Simulation summary

crystal	symmetry	system	theory	defect formation enthalpy ΔHf [eV]
Al₆PAs₅	#156	neutral P-on-As antisite (site 4 of 5), 36-atom host supercell, chemical potentials taken from the elemental phases	MACE-MPA-0 (machine-learned potential)	-0.29
Nb2CAs MAX phase	P63/mmc	neutral As-on-C antisite, 32-atom cell, from the pure elements	r2SCAN+rVV10	2.17